Simulation summary

wurtzite GaN, In_Ga-Ca_Ga pair, charge +1, spin 1, about Cs symmetry, nucleus: N with 3 Ga at 1.96 to 1.99 Å and 1 Ca at 2.26 Å, with the most spin, mean of 2 alike by r2SCAN on HSE06 geometries => ¹⁴N NQCC 2.11 MHz, site spin magnetisation (Voronoi-cell integration) 0.567 electrons
h-BN (space group P63/mmc), Mg on B's site next to a vacancy of N, at the measured lattice, charge +1, spin 1/2, about Cs symmetry, nucleus: N with 3 B at 1.44 Å, 2.44 Å from the atom with the most spin, mean of 2 alike by r2SCAN on HSE06 geometries => ¹⁴N NQCC 0.25 MHz, site spin magnetisation (Voronoi-cell integration) 0.030 electrons
wurtzite AlN (space group P63mc, #186), Cr_Al center, charge -2, spin 5/2, about C3v symmetry, nucleus: N with 4 Al at 1.88 to 1.90 Å, 3.22 Å from the atom with the most spin by r2SCAN on HSE06 geometries => ¹⁴N NQCC -0.12 MHz, site spin magnetisation (Voronoi-cell integration) 0.021 electrons
monoclinic HfO2, N_O-Ca_Hf pair, charge +1, spin 1, on the O site with 3 Hf at a mean 2.08 Å, about C1 symmetry, nucleus: N with 1 O at 1.26 Å, 2 Hf at 2.30 to 2.93 Å and 1 Ca at 2.37 Å, part of the defect and with the most spin by r2SCAN on HSE06 geometries => ¹⁴N NQCC 2.35 MHz, site spin magnetisation (Voronoi-cell integration) 1.300 electrons